{"formula": "monoclinic Cu2HgSiTe2Se2", "sg": "C2, No. 5", "xc": "r2SCAN+rVV10", "occupation n_3d per Cu atom": 9.8, "VBM-referenced center of mass of the occupied Cu 3d partial DOS [eV]": -2.23, "occupation n_5d per Hg atom": 10, "VBM-referenced center of mass of the occupied Hg 5d partial DOS [eV]": -7.45, "occupation n_3p per Si atom": 2.4, "occupation n_5s per Te atom": 1.8}
{"formula": "tetragonal VNiPd2", "sg": "I4/mmm, No. 139", "xc": "r²SCAN", "occupation n_3d per V atom": 3.8, "mean energy of the filled vanadium 3d states measured from the Fermi level [eV]": -2.02, "occupation n_3d per Ni atom": 8.8, "mean energy of the filled nickel 3d states measured from the Fermi level [eV]": -1.49, "occupation n_4d per Pd atom": 9.2, "mean energy of the filled palladium 4d states measured from the Fermi level [eV]": -3.59}
{"formula": "orthorhombic La3Ni9Si2", "sg": "Immm, No. 71", "xc": "r²SCAN", "occupation n_3p per Si atom": 3.1, "mean energy of the filled silicon 3p states measured from the Fermi level [eV]": -4.04}
{"formula": "SrCaGa2", "sg": "Cmcm", "xc": "r²SCAN", "occupation n_4s per Ga atom": 1.4, "mean energy of the filled gallium 4s states measured from the Fermi level [eV]": -5.80, "occupation n_4p per Ga atom": 2.9, "mean energy of the filled gallium 4p states measured from the Fermi level [eV]": -1.48}
{"formula": "trigonal Mn6C2N", "sg": "P-31m, No. 162", "xc": "r²SCAN", "occupation n_3d per Mn atom": 5.6, "mean energy of the filled manganese 3d states measured from the Fermi level [eV]": -2.46, "occupation n_2p per C atom": 3.4, "mean energy of the filled carbon 2p states measured from the Fermi level [eV]": -5.14, "occupation n_2p per N atom": 4.2, "mean energy of the filled nitrogen 2p states measured from the Fermi level [eV]": -6.42}
{"formula": "monoclinic Y6Ga2O", "sg": "P21/c, No. 14", "xc": "r²SCAN", "occupation n_4d per Y atom": 1.9, "mean energy of the filled yttrium 4d states measured from the Fermi level [eV]": -1.59, "occupation n_4s per Ga atom": 1.2, "mean energy of the filled gallium 4s states measured from the Fermi level [eV]": -6.31, "occupation n_4p per Ga atom": 2.7, "mean energy of the filled gallium 4p states measured from the Fermi level [eV]": -1.59}
{"formula": "orthorhombic TlZnScF6", "sg": "Imma, No. 74", "xc": "r²SCAN", "occupation n_6s per Tl atom": 1.9, "VBM-referenced center of mass of the occupied Tl 6s partial DOS [eV]": -2.35, "occupation n_6p per Tl atom": 0.3, "VBM-referenced center of mass of the occupied Tl 6p partial DOS [eV]": -2.68, "occupation n_3d per Zn atom": 10, "VBM-referenced center of mass of the occupied Zn 3d partial DOS [eV]": -2.77}
{"formula": "triclinic RbIrH2Cl8", "sg": "P-1, No. 2", "xc": "r2SCAN+rVV10", "occupation n_3p per Cl atom": 5.3, "VBM-referenced center of mass of the occupied Cl 3p partial DOS [eV]": -2.29}
{"formula": "triclinic Ti4GeSi7", "sg": "P-1, No. 2", "xc": "r²SCAN", "occupation n_3d per Ti atom": 3.2, "mean energy of the filled titanium 3d states measured from the Fermi level [eV]": -2.49, "occupation n_4s per Ge atom": 1.3, "mean energy of the filled germanium 4s states measured from the Fermi level [eV]": -9.62, "occupation n_4p per Ge atom": 2.9, "mean energy of the filled germanium 4p states measured from the Fermi level [eV]": -4.48}
{"formula": "tetragonal AcRuSiH", "sg": "P4/nmm, No. 129", "xc": "r²SCAN", "occupation n_3p per Si atom": 2.7, "mean energy of the filled silicon 3p states measured from the Fermi level [eV]": -3.14, "occupation n_1s per H atom": 1.1, "mean energy of the filled hydrogen 1s states measured from the Fermi level [eV]": -4.17}
{"formula": "tetragonal Na4MgIn3", "sg": "P-4m2, No. 115", "xc": "r²SCAN", "occupation n_5s per In atom": 1.4, "mean energy of the filled indium 5s states measured from the Fermi level [eV]": -5.33, "occupation n_5p per In atom": 2.7, "mean energy of the filled indium 5p states measured from the Fermi level [eV]": -1.80}
{"formula": "palmierite-type Ba3Nb2O8", "xc": "r²SCAN", "occupation n_5p per Ba atom": 6.0, "VBM-referenced center of mass of the occupied Ba 5p partial DOS [eV]": -10.04, "occupation n_4d per Nb atom": 2.8, "VBM-referenced center of mass of the occupied Nb 4d partial DOS [eV]": -2.40, "occupation n_2p per O atom": 5.0, "VBM-referenced center of mass of the occupied O 2p partial DOS [eV]": -1.27}